Within GGA-PBEsol, HfZrTi2Mn2Ru2 [P-4m2] is found to have a V/N of 14.8 Å³ per atom.

Within GGA-PBEsol, EuAgTeF [P4/nmm, No. 129] (+3% strain along [110], no Poisson relaxation) is found to have a computed E$_{gap}$ of 0.00 eV.

ordered Sc$_{0.2}$Al$_{0.8}$N [Immm, No. 71] (-1.2% equibiaxial strain in (001)) was studied in r²SCAN, where its V/N equals 8.8 Å³ per atom.

Within optPBE-vdW, PbHg$_{2}$SnS$_{4}$ [Pmmm, No. 47] is found to have an E$_{form}$ of -0.33 eV/atom.